DFT results

compound & space group & case & method & remark & formation energy E$_{f}$ [eV] \\
\hline
La3Y5S8 & R-3m & neutral H interstitial, 32-atom cell, from the pure elements & DFT-PBEsol & - & -0.1 \\
sigma-Ni$_{2}$P$_{2}$O$_{7}$ & - & neutral phosphorus monovacancy (V$_{P}$), supercell size: 44 atoms, reference: pure elements & DFT-r2SCAN & not the ground state & 13.4 \\
NiAg$_{2}$CuO$_{4}$ & No. 10 & neutral copper self-interstitial (Cu$_{i}$), supercell size: 32 atoms, reference: pure elements & DFT-r2SCAN & - & 1.0 \\
Ga$_{5}$AlN$_{4}$P$_{2}$ & No. 143 & neutral phosphorus monovacancy (V$_{P}$) (next to 1 Al and 3 Ga), supercell size: 36 atoms, reference: pure elements & DFT-PBEsol & - & 2.3 \\
CdZn3S2Se2 & Pm & neutral Zn-on-Cd antisite, 32-atom cell, from the pure elements & DFT (LDA) & doubtful: it includes the strain energy of another functional's geometry & 0.0 \\
Ca$_{2}$SnS$_{4}$ & No. 40 & neutral sulfur monovacancy (V$_{S}$) (site 3 of 3), supercell size: 28 atoms, reference: pure elements & DFT-PBEsol & - & 1.2 \\
Sc$_{4}$C$_{2}$F & No. 166 & neutral carbon monovacancy (V$_{C}$), supercell size: 28 atoms, reference: pure elements & DFT-r2SCAN & - & 2.7 \\
Y$_{6}$ScAlN$_{8}$ & No. 166 & neutral scandium-on-yttrium antisite (Sc$_{Y}$) (site 3 of 3), supercell size: 48 atoms, reference: pure elements & DFT-HSE06 & doubtful: it includes the strain energy of another functional's geometry & -0.4 \\